Calculated properties

MgFeO3 [R-3], +2% uniaxial strain along [0001]; DFT-PBEsol; mean transverse strain: -0.481 %